Simulation summary

Q: What does rev-vdW-DF2 give for a two-dimensional (2D) nanosheet of TaSSe?
A: The calculated band-gap energy is 0.00 eV.

Q: What does GW (G₀W₀@PBEsol) give for Ga3Al3P2As4 (P-4m2) (1 + 1 superlattice)?
A: The calculated band-gap energy is 1.81 eV.

Q: What does DFT-r2SCAN give for WV (Pm-3m) (1 + 1 superlattice)?
A: The calculated band-gap energy is 0.00 eV.

Task: estimate the DFT-PBE result for PbHgCs2F6 (P4/mmm) (2 + 2 superlattice) (remark: doubtful: the gap is so narrow that the bands may be crossed or inverted).
Answer: calculated band-gap energy 0.02 eV